When Ta replacing Mn (Ta_{Mn}) in CuAu-I-type MnPt (1 out of 16) is calculated with PBEsol, the substitution energy is -0.66 eV.
When Zr replacing Sb (Zr_{Sb}) (site 2 of 2) in hexagonal GeSb₄Te₇ (P-3m1) (1 out of 16) is calculated with rVV10, the substitution energy is -1.29 eV.
When Zn replacing Mo (Zn_{Mo}) in alpha-B₂Mo (P6/mmm) (1 out of 8) is calculated with PET-MAD-S 1.6 (machine-learned potential), the substitution energy is 1.25 eV.
When Ga replacing Si (Ga_{Si}) in Heusler Co₂MnSi (Fm-3m) (1 out of 8) is calculated with PET-OMat-S (machine-learned potential), the substitution energy is 0.65 eV.
When Ti substituting for Hf in Hf2NbC3 (P-3m1) (1 in 8) is calculated with r2SCAN+rVV10 (remark: doubtful: it includes the strain energy of another functional's geometry), the substitution energy is 0.48 eV.
We ran r2SCAN on O replacing N (O_{N}) (next to 1 Al) in AlIn₃N₃P (P3m1) (1 out of 12) and found that its substitution energy is -2.00 eV.
We ran SevenNet-l3i5 (machine-learned potential) on Se replacing O (Se_{O}) (6-fold site) in Ba₄Ir₂O₉ (P-3m1) (1 out of 18) and found that its substitution energy is 2.68 eV.
We ran r2SCAN on Si substituting for Ga (site 2 of 7) in InGa7P5As3 (Pm) (1 in 28) (remark: doubtful) and found that its substitution energy is 1.56 eV.
When Hg substituting for Zn in Sr4Zn2AlSi5 (P-6m2) (1 in 6) is calculated with LDA (remark: doubtful: it includes the strain energy of another functional's geometry), the substitution energy is -0.42 eV.
When Se substituting for N in InN (F-43m) (1 in 16) is calculated with LDA (remark: doubtful: it includes the strain energy of another functional's geometry), the substitution energy is 0.43 eV.
We ran MACE-MPA-0 (machine-learned potential) on Co substituting for Ir (8-fold site) in Ir2PtNiAl4 (P4mm) (1 in 8) and found that its substitution energy is 0.72 eV.
When Ca substituting for La (20-fold site) in LaCo4B (P6/mmm) (1 in 6) is calculated with r2SCAN+rVV10 (remark: doubtful: it includes the strain energy of another functional's geometry), the substitution energy is 0.26 eV.